First-principles data

Cd2HgSeTe2 (space group Cm, #8) / r2SCAN / formation energy -0.49 eV/atom